Computed values

Within GGA-PBEsol, the (110) surface of Li4NH [I41/a] (8.5 Å film) is found to have a γ_surf of 0.87 J/m^2.